O-deficient site (V_O) with added Cl close to the a-SiO₂/a-InGaZnO₄ interface (depth in a-SiO₂ = 5.6 Å, relative to interface 1) was studied in HSE06 (remark: one site in one model; a lower state of another sort isn't counted; not checked against measurements), where its reaction energy of passivation with Cl₂ as the atomic reservoir, EF at midgap of amorphous InGaZnO₄ (negative if exothermic) equals -1.25 eV and its energy change on passivation from HCl, evolving 1/2 H₂, with the Fermi level at midgap of amorphous InGaZnO₄ (exothermic < 0) equals -0.27 eV.
a dangling bond on a Si atom bonded to three N, with Cl added, near the interface of Si₃N₄ on the polar orientations of Al₀.₂₅Ga₀.₇₅N (1.0 Å inside the a-Si₃N₄ layer, measured from interface 2 with the N-face (0001̄) of Al₀.₂₅Ga₀.₇₅N) was studied in r2SCAN (remark: one site in one model; the site was built around H, so may be tight; a lower structure may be missing; not checked against measurements), where its energy change upon passivation, with atoms supplied by or released as Cl₂ molecules and the Fermi energy at the center of the Al₀.₂₅Ga₀.₇₅N bandgap (negative when exothermic) equals -1.45 eV and its passivation ΔE (exothermic negative) for reaction with HCl giving off 1/2 H₂, Fermi level at gap center of Al₀.₂₅Ga₀.₇₅N equals -0.49 eV.
Within HISS, an O vacancy with added Cl near the interface of orthorhombic HfO2(100) on amorphous SiO2 (0.7 Å into the orthorhombic HfO2 from interface 1) (remark: one site in one model; a lower state of another sort isn't counted; not checked against measurements) is found to have an energy of the passivation reaction with Cl₂ molecules (negative if exothermic), Fermi energy at mid-gap of o-phase HfO₂ of -0.50 eV and a passivation reaction energy (negative if exothermic) from HCl, releasing 1/2 H2 (Fermi level at mid-gap of orthorhombic HfO2) of 0.52 eV.
V_O + Cl near the interface of o-Hf₀.₅Zr₀.₅O₂(100) on amorphous Al₂O₃ (depth in a-Al₂O₃ = 0.0 Å, relative to interface 1) was studied in r2SCAN (remark: one site in one model; a lower structure may be missing; not checked against measurements), where its energy of the passivation reaction with Cl₂ molecules (negative if exothermic), Fermi energy at mid-gap of o-phase Hf₀.₅Zr₀.₅O₂ equals -0.55 eV and its passivation reaction energy (negative if exothermic) from HCl, releasing 1/2 H2 (Fermi level at mid-gap of orthorhombic Hf0.5Zr0.5O2) equals 0.41 eV.